[scalar-relativistic ωB97M-V] pair of neutral P and Xe atoms in vacuum, lowest electronic state found, relative to the separate atoms (remark: not checked against measurements): two-body interaction energy at 0.25 Å separation = 8496.6 eV, two-body interaction energy at 0.3 Å separation = 5672.3 eV, two-body interaction energy at 0.35 Å separation = 3877.5 eV, two-body interaction energy at 0.4 Å separation = 2721.1 eV, two-body interaction energy at 0.45 Å separation = 1977.9 eV, two-body interaction energy at 0.5 Å separation = 1484.1 eV
[PBEsol on HSE06 geometries] 4H-silicon carbide [P6_3mc, hexagonal], Mg_Si defect, 4H polytype, charge 0, spin 1, on the quasi-cubic site of Si, about Cs symmetry, nucleus: Si with 4 C at 1.86 to 1.90 Å, 1.86 Å from the atom with the most spin (remark: the isotropic part lacks core polarization): isotropic hyperfine constant a(²⁹Si) = 8.64 MHz, anisotropic part b of the silicon-29 hyperfine interaction (where A∥ = a + 2b) = 0.01 MHz
[rev-vdW-DF2 on r2SCAN+rVV10 geometries] one Li atom on defect-free freestanding single-layer 1T-ZrS2 (remark: not checked against measurements; may not be converged): permeation barrier across the sheet, referenced to the landing site = 3.38 eV
[B2GP-PLYP-D3(BJ)//ωB97X-D3(BJ)] gas-phase dissociative electron attachment e⁻ + Ir(EtCp)(cod) → Ir(EtCp)⁻ + cod, cod: 1,5-cyclooctadiene (remark: not checked against measurements): thermochemical reaction threshold ΔE(0 K) = 4.59 eV
[r2SCAN+rVV10] fluorinated monoclinic HfO2(-111), with 18.3 F per nm², ligand transfer F* + SiCl3(CH3) → Cl* + SiFCl2(CH3), which hands Cl to a top Hf atom (originally bonded to 5 F and 3 O), 1.31 nm² cell (remark: not checked against measurements; the product has a lower form; the starting site has a lower form; the surface is metastable, as it has a lower form): reaction energy at infinite separation of both reactants and products = 0.78 eV, energy change on desorption of the gaseous product = 1.05 eV
[RPBE//rev-vdW-DF2] CH3C(C)C(C)CH3* + O* → CH3C(C)C(C)CH2* + OH* on Ru(10-11): activation energy relative to the separately adsorbed reactants = 1.23 eV
[RPBE//rev-vdW-DF2] the reaction Mo(CH2CHCH2)(CO)* → Mo(CH2CHCH2)* + CO* on Mo(111) (remark: this method puts whole depositions too far uphill): reaction energy with each species adsorbed separately = -0.23 eV
[rev-vdW-DF2] an adlayer of (CH3)3CN on Mo/Si-terminated tetragonal MoSi2(110), 1.25 nm² cell (remark: a forced packing, past saturation): eΦ at an adsorbate coverage of 4.0 per nm² = 3.01 eV, average net Bader charge on each adsorbate at 4.0 nm^-2 = -1.08 e
[HSE06 on r2SCAN geometries] amorphous In-Zn-O with In:Zn = 1:3, O atom (bonded to 1 In and 3 Zn; 3.32 Å from the defect) at an O vacancy holding one H (charge -1; as H on metal; the missing O was bonded to 3 In and 1 Zn; nearest metals In at 1.7 Å, Zn at 2.0 Å, Zn at 2.2 Å, Zn at 2.7 Å and Zn at 3.0 Å) (remark: such values missed their lab check; a learned potential made the glass; it may ionize in a larger cell; metals trap two of the electrons, and in HSE06 such forms are almost never as stable as charge +1): ¹⁷O quadrupole coupling constant (C_Q) = 3.33 MHz
[RPBE on rescaled r2SCAN geometries] tungsten disilicide [I4/mmm, tetragonal], freestanding 1.14 nm thick membrane with (110) surface orientation, made, 5 atomic layers, 300 K, current along [1-1-1] (remark: not checked against measurements): ballistic conductance per unit width at E − EF = -0.2 eV = 8.26 G₀/nm, ballistic conductance per unit width at E − EF = -0.1 eV = 8.02 G₀/nm, ballistic conductance per unit width at E − EF = +0.1 eV = 6.42 G₀/nm, ballistic conductance per unit width at E − EF = +0.2 eV = 6.86 G₀/nm
[ωB97X-D3(BJ)] gaseous Ni(CO)4⁺, doublet, cation of: tetracarbonylnickel: r(Ni-C) (center to ligand) = 1.985 Å, minimum bond angle θ(C–Ni–C) = 100 deg, maximum bond angle θ(C-Ni-C) = 130 deg
[rev-vdW-DF2] Al/Sc-terminated Al3Sc(111) surface with adsorbed Al(CH3CH(CH2)CH3)3Br: Bader charge on the adsorbate (net) = -0.95 e, adsorbate-induced work function change, one adsorbate per 2.03 nm² = -0.19 eV, highest unscaled harmonic adsorbate frequency ω_max = 3004 1/cm
[PBE0-D3(BJ)/SMD//B3LYP-D4] the aqueous cleavage of the In-As bond of InCl2(H2O)-AsH2 (a cluster model of InAs) by water, 3 further explicit waters, in pure water, hydrolysis (remark: this method missed its lab check; the change with temperature is unreliable; the metal has fewer neighbors than in many solids, so may react far more easily than its film; the metal may hold too few waters; ωB97M-V's barriers on metals are below measured ones): log₁₀(k_TST/s⁻¹) per bond (pure H₂O, 80 °C) = 0.3, log₁₀(k_TST/s⁻¹) per bond (pure H₂O, 160 °C) = 0.9
[ωB97M-V//ωB97X-D3(BJ)] gas-phase dissociative electron attachment e⁻ + AlH(NHMe) → AlH⁻ + NHMe (remark: not checked against measurements): thermochemical reaction threshold ΔE(0 K) = 2.53 eV
[r2SCAN-D4//ωB97X-D3(BJ)] gaseous HfCl3(OtBu), name: (tert-butoxo)trichlorohafnium (remark: not checked against measurements): VIE = 10.06 eV, adiabatic ionisation energy = 9.63 eV, adiabatic electron affinity = 0.60 eV, first VDE of the corresponding monoanion = 2.04 eV
[PBEsol ΔSCF on r2SCAN+rVV10 geometries] bare (001) surface of C54-TiSi2, surface Ti atom (bonded to 7 Si, and to N of the adsorbate; 0.1 Å below the adsorbate-free surface's top heavy atom) beside intact adsorbed N2, coverage 0.64 per nm² (remark: its lab check passed, but had no case like this; the thin slab distorts; the surface is metastable, as it has a lower form; its calibration, in a metal, may not carry over; a bond of the surface opens): titanium 2p3/2 electron binding energy below the Fermi level after calibration against a single experimental peak = 453.71 eV
[DFT (r2SCAN)] In2O3 in the amorphous phase, O atom (bonded to 4 In; 3.93 Å from the defect) at interstitial H (charge -1; as H on metal; nearest metals In at 1.9 Å, In at 2.0 Å, In at 2.8 Å, In at 2.8 Å and In at 3.3 Å) (remark: such values missed their lab check; a learned potential made the glass; usually not the lowest form at this charge; the sign means little, as η is near 1): ¹⁷O quadrupole coupling constant (C_Q) = -1.43 MHz, EFG tensor asymmetry = 0.95
[unimolecular rate theory on ωB97M-V//PBE0-D3(BJ)] gaseous SiCl3CH2CHCH2, 10 Pa in 100 Pa of N2 (remark: this method missed its lab check on main-group rates; faster routes may be missing): log10 of an upper bound on the total one-step unimolecular decomposition rate in s⁻¹ at 100 °C = -27.1, log10 of an upper bound on the total one-step unimolecular decomposition rate in s⁻¹ at 200 °C = -17.4, log10 of an upper bound on the total one-step unimolecular decomposition rate in s⁻¹ at 300 °C = -11.0, log10 of an upper bound on the total one-step unimolecular decomposition rate in s⁻¹ at 400 °C = -6.6, temperature where the upper bound to the summed rate of one-step unimolecular decomposition pathways equals 0.01 s⁻¹ = 545 °C
[ωB97M-V/SMD//B3LYP-D4] sixth intermediate in the aqueous cleavage of the Si-N bond of Si(NH2)3-NHSi(NH2)3 (a cluster model of silicon nitride) by HF with H3O⁺, 3 further explicit waters, etchant at 1 mol/L, its parts already together, associative path; at this point: adduct: bond order (Wiberg) of the Si–N linkage to the departing fragment = 0.50, IAO charge on the central Si atom = 1.78 e, IAO charge q(N) of the leaving atom = -0.98 e
[rev-vdW-DF2] reaction Al(CH3CH(CH2)CH3)2(CH3O)* → Al(CH3CH(CH2)CH3)2* + CH3O* on Al-terminated Al3Ta(110) (remark: this method puts whole depositions too far uphill; a bond is so stretched that an adsorbate may be little more than its pieces): reaction energy with each species adsorbed separately = 0.61 eV
[HSE06-D3(BJ)//r2SCAN+rVV10] H-terminated 4H-SiC(0001), neutral Ga atom on Si's site, 0.98 nm² cell (remark: its electronic state is in doubt; its k-points omit Γ, so the gap may be too wide): calculated gap of the thin slab with its surface states (with Ga in the top atomic layer) = 0.20 eV, highest occupied level of the slab (with Ga in the top atomic layer, relative to vacuum) = -6.64 eV, lowest unoccupied level of the slab (with Ga in the top atomic layer, relative to vacuum) = -6.44 eV
[DFT (r2SCAN)] amorphous Ga-Zn oxide (Ga:Zn = 1:1), O atom (neighbours Ga at 1.85 Å (which has 4 O), Zn at 2.01 Å (5 O), Zn at 2.04 Å (4 O), Zn at 2.07 Å (4 O); 2.53 Å from the defect) at interstitial H (charge 0; as H on metal; nearest metals Zn at 1.7 Å, Zn at 1.8 Å, Ga at 3.2 Å, Ga at 3.3 Å and Ga at 3.3 Å) (remark: a learned potential made the glass; the structure isn't a minimum in HSE06; this form is never the stable one in HSE06): l = 0 component of the spin population in the atom's PAW augmentation sphere = 0.004 electrons, p-projected spin density integrated over the atomic PAW sphere = 0.107 electrons
[transition-state theory on ωB97M(2)//PBE0-D3(BJ)] the gas-phase reaction Se(OEt)2 + NH3 → Se(NH2)(OEt) + EtOH (remark: not checked against measurements; the barrier from the reactants' complex may be much higher): lg(k′/s⁻¹) at 200 °C and 100 Pa coreactant partial pressure, pseudo-first-order = -13.8, lg(k′/s⁻¹) at 300 °C and 100 Pa coreactant partial pressure, pseudo-first-order = -11.0, lg(k′/s⁻¹) at 400 °C and 100 Pa coreactant partial pressure, pseudo-first-order = -9.0
[r2SCAN-D4/SMD//B3LYP-D4 with no outer waters] the aqueous conversion of [SnF2(H2O)] (distorted trigonal pyramidal, singlet) to [SnF2(H2O)2] (seesaw, singlet), balanced by liquid water (remark: not checked against measurements): ΔG° at 25 °C = 1.5 kJ mol⁻¹
[PBEsol on r2SCAN+rVV10 geometries] rutile TiO2 with 1 Ti replaced by Si in a supercell of 16 formula units, stress-free, space group Fmmm, the ideal rutile cell's axes a ≤ b (remark: not checked against measurements): average a-axis dynamical effective charge of oxygen = -3.01 e, bb component of the Born effective charge tensor averaged over O sites = -3.01 e, avg. O Born effective charge (BEC, cc component) = -3.65 e
[r2SCAN+rVV10] a-SiBCN containing 8 at.% H (Si28B24N54C8H10 cell), one Ne atom, at one cell's lowest site, centred 2.57 Å from the nearest atom of the undisturbed glass, closest contact Ne to H 2.58 Å (remark: not checked against measurements; the glass is a bond-switching model): solution energy (relative to the free gas, negative if bound) = -0.18 eV, E_sol(with ZPE) − E_sol(without ZPE) = 0.01 eV
[LDA on r2SCAN+rVV10 geometries] Pca2_1 ZrO2 (001) slab in vacuum (6 cation layers), polar axis c, with 1 × (O replaced by NH) on each face per 27 Å² cell, faces named by its polarization as cut (remark: not checked against measurements; the film left that phase as it relaxed, and what it became depends on the search; rough, as the bare film leaves this phase): total-energy change per substitution of NH for O on the bare film, with uptake of NH3 and release of H2O (negative when energetically favoured) = 0.686 eV
[transition-state theory on ωB97M-V//r2SCAN+rVV10] silylated alpha-cristobalite SiO2 (101) surface, 2.4 O-SiMe3 and 2.4 OH per square nanometer, etch step (*O)Si(CH3)3 + FNO(g) → (*O)SiF(CH3)2 + CH3(NO)(g) (FNO replacing CH3), 1.63 nm² cell (remark: r2SCAN+rVV10 missed its lab check on barriers; a lower path may exist): common logarithm of the reaction frequency per free site in s⁻¹ at 25 °C, gas supplied at 1 Torr = -23.6, common logarithm of the reaction frequency per free site in s⁻¹ at 250 °C, gas supplied at 1 Torr = -13.3, common logarithm of the reaction frequency per free site in s⁻¹ at 600 °C, gas supplied at 1 Torr = -7.6, log10 k (k in s⁻¹) at 25 °C, starting from the adsorbed state = -15.0
[ωB97X-D3(BJ)] product complex of the vapor-phase ligand redistribution In(CH3)3 + AlI3 → In(CH3)2I + Al(CH3)I2, singlet: interatomic distance R(In-C) for the bond cleaved during the reaction = 4.31 Å, Mayer bond order of the In–C bond broken in the reaction = 0.00, interatomic distance R(Al-I) for the bond cleaved during the reaction = 2.61 Å, Mayer bond order of the Al–I bond broken in the reaction = 0.73, In–I separation for the bond created by the reaction = 2.85 Å, Mayer bond order of the In–I bond formed in the reaction = 0.52
[r2SCAN-D4//ωB97X-D3(BJ)] the gas-phase dissociative ionization e⁻ + AsCl2(NEt2) → AsCl2⁺ + NEt2 + 2 e⁻ (remark: not checked against measurements): thermochemical reaction threshold ΔE(0 K) = 10.96 eV
[PBE0-D3(BJ)/SMD//B3LYP-D4] Ga–O hydrolysis (cluster: GaF2(H2O)-OGa(OH)2(H2O), model for: Ga2O3, reagent and solvent: water), 3 further explicit waters, in pure water, hydrolysis (remark: this method missed its lab check; the metal has fewer neighbors than in many solids, so may react far more easily than its film; the metal may hold too few waters; ωB97M-V's barriers on metals are below measured ones; forms with a further bridge, which can be much lower, were left out): largest free energy barrier at 25 °C measured from the reactants or any preceding minimum = 32.2 kJ mol⁻¹, log₁₀(k_TST/s⁻¹) per bond (pure H₂O, 25 °C) = 7.2
[r2SCAN+rVV10 on rescaled rev-vdW-DF2 geometries] molybdenum replacing one silicon atom in the topmost atomic plane of the cobalt/silicon-terminated (110) surface of CoSi2, Mo relaxes off the site (remark: the same calculation in rev-vdW-DF2 missed its lab check on pure metals): Mo_Si defect formation energy with chemical potentials from solid Mo and solid Si = 1.40 eV, energy of the impurity at this site relative to the same kind of site 3.8 Å deep (negative means more stable here) = 0.53 eV